With r2SCAN+rVV10, we obtain for the (110) CoRb₃H₆ surface (Fm3̄m) (d_slab = 11.9 Å) a surface energy of 0.49 J/m².

With MACE-MPA-0+D3(BJ) (machine-learned potential), we obtain for the (100) surface of AgTaO3 (P4/mbm) (5.5 Å film) a surface energy of 1.04 J/m².

With LAK, we obtain for the (100) AuAgRb₂H₆ surface (I4/mmm) (d_slab = 5.8 Å) (remark: doubtful: it includes the strain energy of another functional's geometry) a surface energy of 0.21 J/m².

With HSE06, we obtain for the (110) surface of Ca3ZrPd4 (P4/mmm) (9.6 Å film) (remark: doubtful: it includes the strain energy of another functional's geometry) a surface energy of 0.82 J/m².

With LDA, we obtain for the (110) surface of VSnO4 (I41md) (9.2 Å film) (remark: doubtful: it includes the strain energy of another functional's geometry) a surface energy of 1.07 J/m².

With r2SCAN+rVV10, we obtain for the (10-10) surface of Li2NbF6 (P-31m) (12.8 Å film) (remark: doubtful: it includes the strain energy of another functional's geometry) a surface energy of 0.47 J/m².

Calculations on the (112̄0) Sc₂PBi surface (P6₃/mmc) (d_slab = 9.4 Å) with PBEsol yield a surface energy of 1.25 J/m².

Calculations on the (001) TiBaS₄ surface (C2/c) (d_slab = 8.3 Å) with r2SCAN yield a surface energy of 0.31 J/m².

Calculations on the (110) Cu₂RuHf₃ surface (P4/mmm) (d_slab = 9.1 Å) with PET-OMAD-S (machine-learned potential) yield a surface energy of 1.74 J/m².

With PET-MAD-S 1.6 (machine-learned potential), we obtain for the (10-10) surface of AgF (P63/mmc) (10.6 Å film) a surface energy of 0.43 J/m².

With HSE06, we obtain for the (100) In₃Zr₂Sc surface (Cmmm) (d_slab = 13.2 Å) (remark: doubtful: it includes the strain energy of another functional's geometry) a surface energy of 1.26 J/m².

With r2SCAN, we obtain for the (001) CoPSe surface (P2₁3) (d_slab = 5.5 Å) a surface energy of 0.53 J/m².